First-principles data

Calculations on 4H-SiC (P63mc) doped with 3.8×10²⁰ cm⁻³ Bi (0.781% of the Si sublattice) (neutral dopant in a periodic supercell, quasi-cubic site with 4 C neighbors, undoped r2SCAN lattice parameters, 3m site symmetry, without SOC) with r2SCAN (remark: not checked against measurements; another form is close in energy, and other methods may prefer it) yield a VBM shift upon doping, with host-core alignment of -0.007 eV, a retained spectral weight at the valence band maximum (VBM) of 98 %, a percentage contribution of bismuth to the valence band maximum (VBM) of 0.4 %, a VBM spin splitting (minority − majority) of 0.006 eV, an EC(doped) − EC(undoped) with the host cores aligned of -0.008 eV and a Bloch spectral weight of the CB edge of 82 %.
Calculations on 4H-SiC (P63mc) with In on 0.781% of the C sites (3.8×10²⁰ cm⁻³) (periodic array of neutral dopants, site beside 4 Si (hexagonal), at the undoped r2SCAN lattice, site symmetry 3m, no spin-orbit coupling) with TASK on r2SCAN geometries (remark: not checked against measurements; another form is close in energy, and other methods may prefer it) yield a VBM shift upon doping, with host-core alignment of -0.043 eV, a retained spectral weight at the valence band maximum (VBM) of 88 %, a percentage contribution of indium to the valence band maximum (VBM) of 0.2 %, a VBM spin splitting (minority − majority) of 0.003 eV, an EC(doped) − EC(undoped) with the host cores aligned of -0.003 eV and a Bloch spectral weight of the CB edge of 96 %.